First-principles data

non-crystalline InGaZnO$_{4}$, O atom (bonded to 4 In; 2.46 Å from the defect) at an O vacancy (charge 0; the missing O was bonded to 3 In and 1 Zn; nearest metals In at 1.3 Å, In at 2.1 Å, Zn at 2.2 Å, In at 2.9 Å and Ga at 3.0 Å) by r²SCAN (remark: not checked against measurements; a learned potential made the glass; with the core hole its sign may differ) -> initial-state ΔBE(O 1s) vs. the O mean in the defect-free film 0.69 eV, initial-state O 1s core-level binding energy shift relative to the same atom in the defect-free structure 0.41 eV